AlGaO₃ in Cm / SevenNet-l3i5 (machine-learned potential) / average volume per atom 10.3 A^3/atom
ordered InP₀.₈As₀.₂ in I4̄ / PET-OMAD-S+D3(BJ) (machine-learned potential) / average volume per atom 25.2 A^3/atom
PtPd2NiSi4 in Pm, at 1.5 GPa / DFT (PBE) / average volume per atom 14.4 A^3/atom
PtO8ICl in R3 / rVV10 / average volume per atom 14.8 A^3/atom
B2 AlTi / PET-OMat-S (machine-learned potential) / average volume per atom 16.1 A^3/atom
ZnBaSeTe in R3m / DFT (PBEsol) / average volume per atom 29.1 A^3/atom
TaTiSr₂O₆ in P4/mmm / DFT (PBE) / average volume per atom 12.9 A^3/atom
NiCoGeSi in P2₁/m, under biaxial strain of -3% in the (001) plane / DFT (PBEsol) / average volume per atom 11.9 A^3/atom